First-principles data

crystal; space group; experiment; method; result
tetragonal ZrTi₂Pt; P4₂/mmc; -; r2SCAN+rVV10; cell volume per atom 17 Å³/atom
zircon-type HfSiO₄; -; HfSiO4 (phase not stated): electronic permittivity 3.8; r2SCAN; high-frequency dielectric constant 3.70